Calculated properties

SrPt2In [Pmma] was studied in r2SCAN, where its permittivity at 633 nm (ε1) equals -7.3 and its permittivity at 633 nm (ε2) equals 15. Rh₂TaSi [No. 63] was studied in r2SCAN, where its plasma frequency equals 3.72 eV, its rms Fermi velocity equals 4.68 ×10⁵ m/s, its resistivity times mean free path equals 18.3 ×10⁻¹⁶ Ω m², its lowest plasma frequency equals 3.20 eV, its highest plasma frequency equals 4.48 eV and its resistivity times mean free path along best axis equals 14.7 ×10⁻¹⁶ Ω m². Within r2SCAN, ordered LaIr₂As₀.₅P₁.₅ [No. 115] is found to have an electrons per atom (filled shells, La 5d) of 2.4, a band centre from the Fermi level (filled shells, La 5d) of -3.23 eV, an electrons per atom (filled shells, La 4f) of 0.2, a band centre from the Fermi level (filled shells, La 4f) of -2.15 eV, an electrons per atom (filled shells, Ir 5d) of 7.8 and a band centre from the Fermi level (filled shells, Ir 5d) of -3.54 eV. Within r²SCAN+rVV10, LiInTeS [No. 9] is found to have a field gradient Vzz (Li) of -0.101 ×10²¹ V/m², a field gradient's asymmetry (Li) of 0.76, a quadrupole coupling size (Li) of 0.098 MHz, a highest NQR line (Li) of 0.054 MHz, a field gradient Vzz (In) of 1.01 ×10²¹ V/m² and a field gradient's asymmetry (In) of 0.33. Ni12CuSb3 [P4/mmm] was studied in r2SCAN, where its net moment equals 0.1 μB/atom. Cs₂GaTiCl₆ [No. 71] was studied in HSE06, where its computed least direct gap equals 2.78 eV. Within HSE06, K₂Mn(SO₄)F₃ [No. 60] is found to have a computed band gap of 3.6 eV. Within r²SCAN+rVV10, CaLaNi [No. 71] is found to have an energy of formation of -0.1 eV/atom. Within r2SCAN, AgAuP₃ [No. 12] is found to have a hole mass (at 5° from a) of 0.24 m_e, a hole mass (along b) of 0.37 m_e and a hole mass (at 5° from the normal to the ab plane) of 1.2 m_e. PbY₂I₂ [No. 164] was studied in r²SCAN+rVV10, where its distance to the next valence band equals 0.00 eV. C₁₀H₄N₄S₂ [No. 14] was studied in r²SCAN+rVV10, where its mean Bader charge (C) equals 0.21 e, its mean Bader charge (H) equals 0.09 e, its mean Bader charge (N) equals -1.35 e and its mean Bader charge (S) equals 1.48 e. BaCo₂Sn₂O₇ [No. 12] was studied in r²SCAN+U, where its net moment equals 0.0 μB/atom. Within r2SCAN, Mg₂SnTa₂O₈ [No. 15] is found to have a mean Bader basin volume (Mg) of 4.8 Å³, a mean Bader basin volume (Sn) of 18.7 Å³, a mean Bader basin volume (Ta) of 9.5 Å³ and a mean Bader basin volume (O) of 14.4 Å³. BaIrCuGa2 [P4/mmm] was studied in r2SCAN, where its plasma frequency equals 2.80 eV, its rms Fermi velocity equals 4.64 ×10⁵ m/s, its resistivity times mean free path equals 34.8 ×10⁻¹⁶ Ω m², its lowest plasma frequency equals 2.42 eV, its highest plasma frequency equals 2.98 eV and its resistivity times mean free path along best axis equals 33.4 ×10⁻¹⁶ Ω m². NiAuZn₆ [No. 123] was studied in r2SCAN, where its energy of formation equals -0.1 eV/atom. Fe₈Al₃ [No. 166] was studied in r2SCAN (remark: elastically unstable), where its density equals 6.55 g/cm³. Cu₂NiSnSe₄ [No. 1] was studied in r2SCAN, where its volume equals 22 Å³/atom. Within r²SCAN shifted to the HSE06 gap, TlV3O6(SeO3)2 [P63] is found to have a refractive index at long wavelengths of 2.16, an electronic permittivity of 4.69, a refractive index at 589 nm of 2.25, a birefringence at long wavelengths of 0.269, a birefringence at 589 nm of 0.301 and a Abbe number of 18. Within r²SCAN+rVV10, Ba₈Bi₅S [No. 82] is found to have a mean Bader charge (Ba) of 1.25 e, a mean Bader charge (Bi) of -1.70 e and a mean Bader charge (S) of -1.51 e. Within r2SCAN, Ti₃Co₂Ir [No. 123] is found to have an electrons per atom (filled shells, Ti 3d) of 2.9, a band centre from the Fermi level (filled shells, Ti 3d) of -2.58 eV, an electrons per atom (filled shells, Co 3d) of 7.7, a band centre from the Fermi level (filled shells, Co 3d) of -2.77 eV, an electrons per atom (filled shells, Ir 5d) of 8.0 and a band centre from the Fermi level (filled shells, Ir 5d) of -4.08 eV. Mg₅AuIn [No. 123] was studied in r2SCAN, where its absorption of a small sphere in water (400 to 700 nm) equals 10 μm²/μm³ and its absorption of a small sphere in water (700 to 1350 nm) equals 4.0 μm²/μm³. Within r²SCAN+U, Tl2Mn(SeO4)2·6H2O [P21/c] is found to have a hole mass (at 2° from a) of 22 m_e. Within r2SCAN, Ni₅CuGe₂ [No. 55] is found to have a plasma frequency of 3.47 eV, a rms Fermi velocity of 3.57 ×10⁵ m/s, a resistivity times mean free path of 15.9 ×10⁻¹⁶ Ω m², a lowest plasma frequency of 3.21 eV, a highest plasma frequency of 3.80 eV and a resistivity times mean free path along best axis of 13.0 ×10⁻¹⁶ Ω m². Cs3La3PuTe8 [R-3m] was studied in r²SCAN+rVV10, where its sizes of spin moments (with spin-orbit coupling, Pu) equals 4.32 μB.